compound  system  theory  remark  ΔH(298 K) relative to separated reactants [kJ/mol]
gas-phase adduct of In(NH₂)₂Cl with NH₃ preceding protonolysis to In(NH₂)₃ and HCl  2S+1 = 1  PW6B95-D3(BJ)//ωB97X-D3(BJ)  not checked against measurements  -80.5